{"formula": "MgPaS5Sr2", "sg": "Cmc21", "xc": "r2SCAN", "magnetic moment per atom [μB/atom]": 0.0}
{"formula": "F2O3WZn", "sg": "Cmcm", "xc": "HSE06", "computed bandgap energy [eV]": 5.1}